First-principles data

compound	space group	case	functional	remark	result
Sr2FeSbO6	I4/m	(100) surface, ending in 2 O over Sr2FeSbO2, from the bulk band edges	HSE06	-	electron affinity (EA) 3.70 eV
triclinic Cu1 F6 Zr1	P$\bar{1}$	(010) slab, F termination above 2 F	r²SCAN	-	E$_{surf}$ 0.23 J m-2
monoclinic Ag1 Ga1 Te3 Zn1	Cm	Zn-on-Ga antisite defect	r²SCAN+rVV10 with HSE06 band edges	-	acceptor ionization energy (0/−) 0.03 eV; (0/−) CTL below the CBM 0.94 eV
triclinic Ca1 O3 V1	P$\bar{1}$	(110) slab, O termination above O and Ca	r²SCAN+U	-	E$_{surf}$ 0.71 J m-2
Rb2C2O4	Pbam	(021) surface, ending in O over Rb	r²SCAN	-	energy of occupied surface states above the valence band maximum 0.35 eV; direction-averaged surface stress (tensile positive) 0.2 N/m
cubic Mg1 O1	Fm$\bar{3}$m	O vacancy defect paired with interstitial H	HSE06	the atom fills the vacancy	(3+/+) CTL above the VBM 0.80 eV; (3+/+) CTL below the CBM 5.74 eV
orthorhombic Cd1 Sb2	Pna2$_1$	(100) slab, CdSb termination above 2 Sb	r²SCAN+rVV10	-	direction-averaged surface stress (tensile positive) 0.0 N/m
powellite (CaMoO$_4$)	-	F substituting for O	HSE06	further charges may be stable	no-phonon line energy for hole trapping by the defect in charge state 0 3.46 eV; structural relaxation energy after a defect of charge 0 captures a hole 1.12 eV; average phonon energy ⟨ħω⟩ for hole trapping at a defect of charge 0 77 meV; classical barrier for nonradiative hole capture in charge state 0 1.23 eV; emission peak energy for radiative hole capture in charge state 0 2.35 eV; PL FWHM (300 K, hole capture, initial charge 0) 0.73 eV